First-principles data

When CuTiSnS4 [Imma] is calculated with DFT-r2SCAN, the states at the Fermi level per eV per atom of its element (Cu 3d) is 0.079, the states at the Fermi level per eV per atom of its element (Ti 3d) is 1.14, the states at the Fermi level per eV per atom of its element (Sn 5s) is 0.26, the states at the Fermi level per eV per atom of its element (Sn 5p) is 0.022 and the states at the Fermi level per eV per atom of its element (S 3p) is 0.10.